Computed values

Calculations on [Pb(HO₂)(H₂O)₄]+ in water (roughly square pyramidal, singlet, ligand bound by 1 O, protonated at O; ligand, in any protonation state: peroxide) with ωB97M-V/SMD//B3LYP-D4 with no outer waters yield a Pb–ligand Wiberg bond order (O donor) of 0.48, a lowest Pb–O(H2O) WBI of 0.15 and a maximum lead–water bond order (Wiberg) of 0.21.

With ωB97M-V/SMD//B3LYP-D4 with no outer waters, we obtain for the water-solvated [Pb(HO₂)(OH)(H₂O)₂] complex (distorted seesaw, singlet, ligand bound by 1 O, protonated at O; ligand, in any protonation state: peroxide) a Pb–ligand Wiberg bond order (O donor) of 0.46, a Wiberg index for the lead–hydroxide bond of 0.51, a lowest Pb–O(H2O) WBI of 0.17 and a maximum lead–water bond order (Wiberg) of 0.19.